DFT results

Formula & Case & Theory & Remark & Average O nearest-neighbor distance [Å] & Shortest distance from O to an atom in its first coordination shell [Å] & Longest O nearest-neighbor bond length [Å] & off-centre displacement of oxygen [Å] & Average first-shell distance around the replaced atom in the undoped lattice [Å] & Calculated lattice-strain contribution to the doping-induced band gap change [eV] \\
\hline
germanium (space group Fd-3m) with a substitutional oxygen concentration of 1.4×10²¹ atoms/cm³ (3.12 at.%) & periodic array of neutral dopants, at the undoped r2SCAN lattice, site symmetry mm2 & r2SCAN & not checked against measurements; the host is distorted throughout the cell; another form is close in energy, and other methods may prefer it & 2.405 & 1.851 & 2.958 & 0.99 & 2.458 & 0.063 \\